Simulation summary

At the a mean-field microkinetic model on RPBE//rev-vdW-DF2 (worse than guessing on published processes) level, thermal Ir ALD (precursor: Ir(C2H4)2(acac), reactant: HCOOH, substrate: Ir(111)) (doses: 10 Pa for 2 s then 100 Pa for 10 s, with 5 s purges, acac: acetylacetonate) (remark: this model missed its lab check; the model has no sink for the precursor's carbon, so any that stays limits growth; no growth of Ir; that may be false, as this functional puts deposition too far uphill) shows a net Ir GPC at 100 °C of 0.00 atoms/nm², a net Ir GPC at 200 °C of 0.00 atoms/nm², a net Ir GPC at 300 °C of 0.00 atoms/nm² and a net Ir GPC at 400 °C of 0.00 atoms/nm².